VASP (PBEsol, Makov-Payne) gives fourfold-coordinated vacancy adjacent to Y in HfO2 at Δμ(O) = −4.1 eV a relaxation energy of the first added electron of 1.04 eV and an optical detrapping energy of the first captured electron of 2.70 eV.